Relaxed structures from a DFT study of W on Si's site at the 30° Shockley partial in Si (Fd-3m)

They can include metastable forms and reference structures, such as a clean host or a free molecule. Learned potentials proposed many of the starting structures, and made any amorphous part.

The defect in the perfect supercell (Si575W, charge +2), relaxed in r2SCAN:
576
Lattice="20.0042 -18.8602 0 20.0042 18.8602 0 0 0 15.3993" pbc="T T T"
Si 20.009 -16.493 0.003
Si 22.232 -15.711 0.002
Si 15.56 -13.354 0.003
Si 22.226 -13.354 -0.001
Si 17.784 -12.568 0.002
Si 24.452 -12.568 0.001
Si 11.113 -10.218 0.002
Si 17.782 -10.212 0
Si 13.336 -9.431 0.001
Si 20.005 -9.424 0
Si 26.666 -9.405 0.02
Si 13.335 -7.074 0
Si 20.006 -7.067 -0.001
Si 8.887 -6.291 0.001
Si 15.559 -6.287 0
Si 22.229 -6.281 -0.001
Si 8.89 -3.934 0.001
Si 15.561 -3.93 -0.001
Si 22.231 -3.924 0.002
Si 28.924 -3.927 0.009
Si 35.607 -3.883 0.015
Si 4.446 -3.146 0.001
Si 11.113 -3.15 0
Si 17.783 -3.142 0
Si 24.455 -3.141 0.006
Si 31.142 -3.121 0.048
Si 4.443 -0.788 0.002
Si 11.113 -0.793 -0.001
Si 24.454 -0.784 0.004
Si 31.126 -0.772 0.021
Si 37.798 -0.765 0.009
Si 0.01 0.012 0.004
Si 6.667 -0.007 0
Si 13.337 -0.011 -0.001
Si 20.006 0.002 0.001
Si 26.679 -0.005 0.008
Si 33.347 0.012 0.015
Si 13.338 2.345 -0.001
Si 6.662 2.351 0
Si 20.007 2.359 -0.001
Si 26.677 2.353 0.005
Si 33.344 2.366 0.01
Si 22.229 3.144 0.002
Si 28.901 3.134 0.008
Si 35.567 3.15 0.006
Si 8.876 5.487 0
Si 28.897 5.494 0.004
Si 24.451 6.285 0.002
Si 31.118 6.285 0.005
Si 11.08 8.581 0.012
Si 24.447 8.642 -0.001
Si 26.671 9.426 0.002
Si 26.668 11.784 0
Si 22.227 14.932 0.002
Si 17.814 15.744 0.013
Si 32.227 -6.221 1.739
Si 16.568 11.835 1.84
Si 18.897 -15.71 1.928
Si 18.895 -13.353 1.926
Si 25.559 -13.36 1.925
Si 14.449 -12.57 1.929
Si 21.118 -12.567 1.926
Si 14.448 -10.214 1.927
Si 21.117 -10.211 1.923
Si 27.789 -10.215 1.924
Si 16.671 -9.427 1.926
Si 23.34 -9.421 1.926
Si 30.007 -9.402 1.919
Si 9.999 -7.076 1.926
Si 16.672 -7.07 1.925
Si 23.352 -7.065 1.917
Si 30.026 -7.042 1.908
Si 12.223 -6.29 1.926
Si 18.894 -6.282 1.925
Si 25.58 -6.278 1.915
Si 5.556 -3.933 1.926
Si 12.226 -3.933 1.925
Si 18.896 -3.924 1.926
Si 25.571 -3.923 1.93
Si 7.779 -3.148 1.925
Si 14.449 -3.148 1.925
Si 21.119 -3.14 1.928
Si 27.797 -3.149 1.932
Si 34.453 -3.123 1.932
Si 1.113 -0.783 1.929
Si 7.778 -0.79 1.925
Si 14.45 -0.791 1.924
Si 21.119 -0.782 1.926
Si 27.793 -0.789 1.932
Si 34.457 -0.77 1.939
Si 3.336 0 1.927
Si 10.001 -0.006 1.923
Si 16.671 -0.001 1.924
Si 23.343 0.001 1.93
Si 30.012 0.003 1.947
Si 36.68 0.012 1.933
Si 3.334 2.358 1.927
Si 9.999 2.353 1.923
Si 16.673 2.358 1.921
Si 23.341 2.358 1.927
Si 30.01 2.359 1.939
Si 36.678 2.367 1.931
Si 5.556 3.142 1.925
Si 12.224 3.134 1.919
Si 18.894 3.146 1.923
Si 25.565 3.139 1.931
Si 32.231 3.147 1.935
Si 12.221 5.493 1.924
Si 18.893 5.504 1.919
Si 25.563 5.497 1.928
Si 32.23 5.504 1.931
Si 7.778 6.288 1.924
Si 14.428 6.309 1.887
Si 21.116 6.29 1.923
Si 27.786 6.28 1.93
Si 21.111 8.647 1.919
Si 27.783 8.639 1.927
Si 14.455 8.688 1.929
Si 23.335 9.43 1.924
Si 30.005 9.427 1.928
Si 16.671 9.48 1.891
Si 23.33 11.788 1.921
Si 18.831 12.586 1.885
Si 25.556 12.57 1.925
Si 18.9 14.941 1.932
Si 21.123 15.719 1.93
Si 32.219 -3.885 1.983
Si 13.317 11.835 3.727
Si 22.226 -13.358 3.85
Si 24.448 -12.571 3.849
Si 17.785 -10.212 3.85
Si 24.451 -10.215 3.846
Si 20.007 -9.424 3.85
Si 26.672 -9.423 3.845
Si 20.012 -7.067 3.846
Si 26.681 -7.066 3.843
Si 22.237 -6.282 3.846
Si 28.902 -6.28 3.839
Si 11.113 -3.147 3.849
Si 11.113 -0.789 3.848
Si 17.785 -0.781 3.85
Si 6.667 -0.004 3.85
Si 13.336 -0.004 3.846
Si 6.666 2.354 3.849
Si 13.336 2.355 3.845
Si 20.007 2.361 3.849
Si 8.888 3.139 3.847
Si 15.55 3.158 3.834
Si 8.887 5.496 3.846
Si 15.551 5.524 3.825
Si 22.227 5.502 3.849
Si 11.106 6.288 3.841
Si 17.774 6.304 3.834
Si 11.107 8.644 3.837
Si 24.447 8.641 3.849
Si 17.768 8.663 3.828
Si 19.993 9.443 3.836
Si 13.308 9.48 3.826
Si 19.963 11.799 3.818
Si 15.54 12.594 3.817
Si 22.2 12.575 3.835
Si 20.005 -16.499 3.853
Si 22.227 -15.715 3.851
Si 15.561 -13.354 3.854
Si 17.784 -12.569 3.852
Si 11.113 -10.217 3.854
Si 13.336 -9.43 3.852
Si 13.337 -7.073 3.851
Si 8.886 -6.29 3.851
Si 15.56 -6.286 3.851
Si 8.889 -3.933 3.85
Si 15.562 -3.929 3.85
Si 22.234 -3.925 3.852
Si 28.901 -3.924 3.865
Si 35.562 -3.911 3.853
Si 4.446 -3.146 3.852
Si 17.784 -3.14 3.852
Si 24.458 -3.141 3.856
Si 31.115 -3.121 3.904
Si 4.445 -0.788 3.851
Si 24.456 -0.785 3.855
Si 31.12 -0.771 3.878
Si 37.788 -0.777 3.856
Si 0.003 0.004 3.853
Si 20.008 0.003 3.852
Si 26.68 -0.005 3.859
Si 33.344 0.01 3.864
Si 26.678 2.353 3.857
Si 33.343 2.365 3.861
Si 22.23 3.144 3.853
Si 28.9 3.139 3.866
Si 35.566 3.15 3.857
Si 28.898 5.497 3.859
Si 24.451 6.284 3.853
Si 31.119 6.286 3.857
Si 26.672 9.423 3.853
Si 26.666 11.782 3.851
Si 22.228 14.932 3.852
Si 17.782 15.726 3.853
Si 32.225 -6.276 5.714
Si 14.446 8.658 5.733
Si 16.656 11.803 5.745
Si 18.894 -15.714 5.778
Si 18.893 -13.357 5.776
Si 25.558 -13.363 5.771
Si 14.449 -12.572 5.779
Si 21.115 -12.571 5.774
Si 14.449 -10.215 5.777
Si 21.118 -10.213 5.773
Si 27.781 -10.218 5.766
Si 16.672 -9.428 5.775
Si 23.341 -9.426 5.771
Si 29.998 -9.424 5.761
Si 9.999 -7.075 5.776
Si 16.676 -7.071 5.774
Si 23.344 -7.069 5.772
Si 30.009 -7.067 5.761
Si 12.223 -6.289 5.775
Si 18.9 -6.283 5.774
Si 25.566 -6.283 5.771
Si 5.555 -3.933 5.776
Si 12.225 -3.931 5.774
Si 18.9 -3.925 5.775
Si 25.568 -3.927 5.784
Si 32.232 -3.923 5.812
Si 7.778 -3.148 5.775
Si 14.448 -3.144 5.774
Si 21.125 -3.141 5.779
Si 27.79 -3.145 5.791
Si 34.453 -3.136 5.785
Si 1.111 -0.784 5.777
Si 7.778 -0.79 5.774
Si 14.448 -0.785 5.771
Si 21.123 -0.783 5.777
Si 27.791 -0.788 5.788
Si 34.454 -0.779 5.787
Si 3.334 -0.001 5.776
Si 10.001 -0.006 5.772
Si 16.667 0.01 5.77
Si 23.347 -0.001 5.782
Si 30.013 -0.003 5.808
Si 36.677 0.005 5.782
Si 3.332 2.356 5.775
Si 10 2.352 5.77
Si 16.667 2.375 5.763
Si 23.344 2.356 5.778
Si 30.011 2.354 5.796
Si 36.676 2.362 5.78
Si 5.554 3.141 5.773
Si 12.221 3.14 5.767
Si 25.569 3.136 5.785
Si 32.232 3.143 5.787
Si 18.891 3.152 5.77
Si 12.22 5.497 5.762
Si 18.887 5.512 5.762
Si 25.564 5.495 5.779
Si 32.231 5.501 5.782
Si 7.774 6.286 5.768
Si 14.435 6.3 5.753
Si 21.111 6.294 5.769
Si 27.788 6.275 5.787
Si 27.783 8.636 5.78
Si 21.105 8.651 5.764
Si 16.663 9.449 5.758
Si 23.331 9.432 5.771
Si 30.005 9.427 5.778
Si 23.315 11.789 5.766
Si 18.88 12.582 5.76
Si 25.546 12.57 5.771
Si 18.891 14.939 5.776
Si 21.115 15.719 5.776
Si 13.312 9.451 7.648
Si 20.003 -16.502 7.702
Si 22.226 -15.717 7.7
Si 15.559 -13.359 7.704
Si 22.224 -13.36 7.698
Si 17.782 -12.572 7.701
Si 24.446 -12.574 7.695
Si 11.113 -10.219 7.703
Si 17.782 -10.214 7.7
Si 24.449 -10.218 7.696
Si 13.336 -9.431 7.702
Si 20.005 -9.426 7.697
Si 26.671 -9.428 7.689
Si 13.336 -7.073 7.699
Si 20.011 -7.069 7.7
Si 26.677 -7.072 7.695
Si 8.884 -6.29 7.698
Si 15.56 -6.287 7.698
Si 22.236 -6.283 7.7
Si 28.897 -6.288 7.689
Si 8.89 -3.932 7.699
Si 15.561 -3.929 7.697
Si 22.238 -3.926 7.706
Si 28.905 -3.933 7.717
Si 35.563 -3.92 7.707
Si 4.443 -3.146 7.7
Si 11.113 -3.147 7.699
Si 17.783 -3.14 7.697
Si 24.464 -3.144 7.713
Si 4.443 -0.789 7.7
Si 11.113 -0.789 7.697
Si 17.783 -0.779 7.694
Si 24.46 -0.787 7.709
Si 31.128 -0.805 7.733
Si 37.786 -0.782 7.705
Si 0.001 0.001 7.703
Si 6.666 -0.006 7.698
Si 13.335 -0.004 7.697
Si 20.006 0.004 7.698
Si 26.687 -0.012 7.72
Si 33.345 -0.005 7.716
Si 26.681 2.347 7.713
Si 6.664 2.351 7.696
Si 13.335 2.356 7.691
Si 20.005 2.363 7.695
Si 33.342 2.354 7.712
Si 8.887 3.135 7.694
Si 15.552 3.149 7.694
Si 22.228 3.145 7.699
Si 28.907 3.119 7.73
Si 35.564 3.143 7.706
Si 8.885 5.491 7.689
Si 15.559 5.514 7.675
Si 22.225 5.503 7.695
Si 28.901 5.483 7.716
Si 11.105 6.279 7.686
Si 17.779 6.296 7.693
Si 24.449 6.285 7.7
Si 31.118 6.283 7.707
Si 11.106 8.633 7.68
Si 24.443 8.643 7.697
Si 17.78 8.652 7.679
Si 20.002 9.44 7.694
Si 26.668 9.427 7.701
Si 13.334 11.801 7.662
Si 19.983 11.796 7.693
Si 26.663 11.785 7.696
Si 15.551 12.583 7.679
Si 22.212 12.575 7.698
Si 22.223 14.932 7.701
Si 17.782 15.72 7.705
Si 31.131 -3.166 7.758
Si 14.489 8.641 9.515
Si 18.893 -15.718 9.627
Si 18.891 -13.359 9.626
Si 25.554 -13.366 9.618
Si 14.447 -12.576 9.629
Si 21.115 -12.572 9.623
Si 14.447 -10.217 9.626
Si 21.112 -10.214 9.623
Si 27.781 -10.229 9.61
Si 16.67 -9.429 9.624
Si 23.335 -9.425 9.616
Si 30 -9.423 9.604
Si 9.998 -7.075 9.623
Si 16.671 -7.071 9.623
Si 23.349 -7.068 9.627
Si 30.006 -7.071 9.614
Si 12.222 -6.29 9.623
Si 18.894 -6.283 9.622
Si 25.577 -6.284 9.626
Si 32.238 -6.332 9.644
Si 5.555 -3.932 9.624
Si 12.225 -3.932 9.623
Si 18.895 -3.924 9.623
Si 25.583 -3.929 9.64
Si 34.456 -3.155 9.644
Si 7.779 -3.148 9.624
Si 14.448 -3.148 9.622
Si 21.119 -3.14 9.626
Si 1.11 -0.786 9.627
Si 7.778 -0.79 9.623
Si 14.449 -0.79 9.619
Si 21.118 -0.782 9.624
Si 27.803 -0.805 9.649
Si 34.453 -0.793 9.641
Si 3.333 -0.003 9.625
Si 10.001 -0.007 9.622
Si 16.67 -0.001 9.62
Si 23.342 0.001 9.629
Si 36.675 -0.004 9.633
Si 3.331 2.354 9.624
Si 9.999 2.351 9.618
Si 16.673 2.359 9.614
Si 23.34 2.358 9.626
Si 36.673 2.356 9.631
Si 5.554 3.137 9.621
Si 12.223 3.13 9.62
Si 18.893 3.147 9.621
Si 25.564 3.139 9.631
Si 32.231 3.136 9.637
Si 12.221 5.49 9.604
Si 18.893 5.505 9.617
Si 25.561 5.498 9.627
Si 32.229 5.495 9.631
Si 7.774 6.277 9.613
Si 14.439 6.276 9.618
Si 21.116 6.29 9.621
Si 27.784 6.282 9.63
Si 21.11 8.647 9.619
Si 27.781 8.641 9.626
Si 23.334 9.431 9.623
Si 30.004 9.428 9.626
Si 16.692 9.456 9.62
Si 16.636 11.81 9.62
Si 23.329 11.788 9.621
Si 18.872 12.582 9.626
Si 25.554 12.571 9.623
Si 18.889 14.938 9.631
Si 21.114 15.717 9.628
Si 32.245 -3.967 9.692
Si 27.818 -3.165 9.661
Si 30.04 -0.067 9.688
Si 30.023 2.311 9.658
Si 22.226 -15.719 11.549
Si 22.221 -13.361 11.548
Si 24.447 -12.576 11.543
Si 17.78 -10.215 11.549
Si 24.432 -10.22 11.543
Si 20.004 -9.426 11.547
Si 26.654 -9.417 11.512
Si 13.335 -7.073 11.549
Si 20.005 -7.068 11.547
Si 8.887 -6.291 11.549
Si 15.558 -6.287 11.548
Si 22.229 -6.282 11.546
Si 8.889 -3.934 11.549
Si 15.56 -3.93 11.548
Si 11.113 -3.15 11.548
Si 4.447 -3.146 11.55
Si 17.782 -3.142 11.548
Si 4.444 -0.788 11.55
Si 11.113 -0.793 11.546
Si 17.783 -0.783 11.546
Si 6.668 -0.006 11.549
Si 13.337 -0.013 11.545
Si 20.006 0.002 11.549
Si 13.338 2.343 11.54
Si 6.664 2.353 11.546
Si 20.006 2.36 11.547
Si 8.889 3.128 11.546
Si 15.558 3.132 11.54
Si 8.878 5.488 11.537
Si 15.568 5.491 11.53
Si 22.227 5.502 11.547
Si 11.114 6.236 11.549
Si 17.784 6.29 11.545
Si 11.096 8.588 11.51
Si 17.78 8.647 11.547
Si 24.447 8.643 11.548
Si 13.376 9.33 11.486
Si 20.002 9.437 11.546
Si 19.991 11.795 11.546
Si 26.667 11.784 11.549
Si 22.219 12.575 11.547
Si 20.001 -16.504 11.552
Si 15.557 -13.363 11.553
Si 17.781 -12.573 11.551
Si 11.112 -10.218 11.551
Si 13.335 -9.431 11.55
Si 26.686 -7.067 11.558
Si 28.938 -6.327 11.575
Si 28.94 -3.963 11.595
Si 22.231 -3.924 11.551
Si 35.55 -3.928 11.577
Si 24.456 -3.142 11.555
Si 31.159 -0.907 11.625
Si 24.454 -0.785 11.554
Si 37.782 -0.788 11.558
Si 26.68 -0.008 11.561
Si 33.342 -0.015 11.568
Si 33.338 2.347 11.56
Si 26.677 2.351 11.556
Si 22.228 3.144 11.55
Si 28.901 3.134 11.56
Si 35.562 3.138 11.556
Si 28.897 5.494 11.554
Si 24.45 6.285 11.551
Si 31.118 6.285 11.554
Si 26.67 9.427 11.551
Si 15.498 12.559 11.566
Si 22.227 14.932 11.55
Si 17.775 15.711 11.56
Si 20.003 18.857 11.553
Si 31.212 -3.322 11.719
Si 13.254 11.794 11.652
Si 14.482 8.583 13.445
Si 18.896 -15.712 13.477
Si 18.893 -13.355 13.475
Si 25.549 -13.356 13.471
Si 14.448 -12.573 13.477
Si 21.117 -12.569 13.474
Si 14.447 -10.216 13.475
Si 21.113 -10.212 13.473
Si 27.684 -10.222 13.461
Si 16.67 -9.428 13.474
Si 23.337 -9.422 13.471
Si 9.999 -7.075 13.474
Si 16.67 -7.071 13.473
Si 23.338 -7.066 13.472
Si 30.162 -7.052 13.463
Si 12.223 -6.29 13.474
Si 18.893 -6.283 13.473
Si 25.562 -6.28 13.47
Si 5.555 -3.933 13.475
Si 12.225 -3.932 13.474
Si 18.895 -3.925 13.473
Si 25.569 -3.923 13.481
Si 7.778 -3.151 13.474
Si 27.798 -3.155 13.491
Si 14.448 -3.148 13.473
Si 21.118 -3.14 13.475
Si 34.468 -3.124 13.516
Si 1.113 -0.782 13.477
Si 7.776 -0.793 13.474
Si 14.45 -0.791 13.472
Si 21.118 -0.783 13.475
Si 27.794 -0.793 13.485
Si 34.457 -0.773 13.491
Si 3.338 0.001 13.475
Si 10 -0.014 13.473
Si 16.67 -0.001 13.472
Si 23.341 0.001 13.478
Si 30.02 -0.016 13.489
Si 36.681 0.006 13.484
Si 9.996 2.342 13.471
Si 30.013 2.345 13.481
Si 3.333 2.361 13.475
Si 16.673 2.358 13.469
Si 23.34 2.358 13.476
Si 36.677 2.362 13.481
Si 5.561 3.141 13.473
Si 12.223 3.105 13.469
Si 18.894 3.144 13.472
Si 25.564 3.139 13.479
Si 32.231 3.142 13.482
Si 12.223 5.456 13.467
Si 18.895 5.501 13.469
Si 25.562 5.498 13.476
Si 32.229 5.5 13.479
Si 14.44 6.234 13.46
Si 7.786 6.273 13.469
Si 21.117 6.289 13.472
Si 27.785 6.281 13.478
Si 21.113 8.646 13.47
Si 27.783 8.64 13.476
Si 9.939 9.34 13.475
Si 23.337 9.43 13.473
Si 30.005 9.427 13.476
Si 16.671 9.46 13.47
W 12.221 10.35 13.454
Si 16.644 11.82 13.476
Si 23.33 11.787 13.473
Si 18.879 12.581 13.47
Si 25.555 12.57 13.474
Si 18.897 14.939 13.48
Si 21.121 15.72 13.475
Si 32.367 -4.174 13.731
Si 33.013 -6.467 14.831
Si 15.395 12.64 15.299
Si 24.442 -10.212 15.396
Si 26.697 -7.052 15.378
Si 28.949 -6.298 15.361
Si 17.784 -0.784 15.398
Si 8.886 3.128 15.395
Si 15.558 3.136 15.395
Si 15.565 5.496 15.392
Si 22.228 5.501 15.398
Si 11.11 6.233 15.384
Si 17.783 6.291 15.392
Si 17.78 8.648 15.386
Si 13.326 9.427 15.376
Si 20.002 9.438 15.392
Si 19.99 11.795 15.391
Si 22.218 12.575 15.397
